platinum palladium silicide (Pt<sub>2</sub>PdSi) (I4/mcm, no. 140), (211)-oriented surface
functional: DFT (r2SCAN)
vacuum work function: 5.17 eV